Computed values

With DFT (r2SCAN), we obtain for Zr3NbC4 [Cmmm] a bare Drude plasma energy of 5.05 eV, a minimum unscreened ħω_p over polarizations of 4.99 eV, a lowest volume plasmon energy Ep of 16.55 eV, a solar-weighted absorptance of an optically thick sample of 54 %, a visible transmittance T_vis at a film thickness of 10 nm of 32 % and a hyperbolic spectral bandwidth Δ(ħω) of 0.00 eV.
With DFT (r2SCAN), we obtain for tetragonal La2MnIr4P3 [P-4m2] an average volume per atom of 17.2 Å^3/atom.
Calculations on rhombohedral Ca2AgZn16 [R3m] with DFT (r2SCAN) yield a free-carrier plasma frequency of 4.71 eV, an rms Fermi velocity ⟨v_F²⟩^(1/2) of 6.76 ×10⁵ m/s, a product of electrical resistivity ρ and carrier mean free path λ of 16.0 ×10⁻¹⁶ Ω m², a minimum plasma frequency of 4.44 eV, a maximum plasma frequency of 5.21 eV and a resistivity–mean free path product along the best axis of 13.6 ×10⁻¹⁶ Ω m².
Calculations on Hf2AgIn3 [P4/mmm] with DFT (r2SCAN) yield an imaginary part of the interband dielectric function at 3 eV of 21 and an imaginary part of the interband dielectric function at 5 eV of 7.8.
With DFT (r2SCAN), we obtain for rhombohedral La2CCl [R-3m] a Vzz at the Cl nucleus of 1.65 ×10²¹ V/m², an EFG asymmetry (Cl) of 0.00, an absolute value of eQV_zz/h at the chlorine nucleus of 3.27 MHz and a highest nuclear quadrupole resonance frequency of chlorine of 1.63 MHz.
Calculations on Lu2GeBr2 [R-3m] with r2SCAN+rVV10 yield a me* in the ab plane of 0.22 m_e.
Calculations on monoclinic La6BiSb2As3 [C2/m] with r2SCAN+rVV10 yield a formation energy of -1.62 eV/atom.
Calculations on tetragonal Ni5Te4 [I4/m] with DFT (r2SCAN) yield a maximum ρλ over the transport axes of 19.4 ×10⁻¹⁶ Ω m².